DFT results

CaTa2O6 (P4_2/mnm, #136) | r2SCAN | average self-force constant of Ca 166 N/m | average self-force constant of Ta 455 N/m | average self-force constant of O 221 N/m
Ba2Y3Si2O8F5 (Pba2) | r2SCAN | average self-force constant of Ba 102 N/m | average self-force constant of Y 251 N/m | average self-force constant of Si 744 N/m | average self-force constant of O 276 N/m | average self-force constant of F 85 N/m
HfS3 (P2_1/m, #11) | r2SCAN+rVV10 | average self-force constant of Hf 242 N/m | average self-force constant of S 157 N/m
Ba3NiIr2O9 (P6_3/mmc, #194) | r2SCAN+U | average self-force constant of Ba 82 N/m | average self-force constant of Ni 142 N/m | average self-force constant of Ir 617 N/m | average self-force constant of O 159 N/m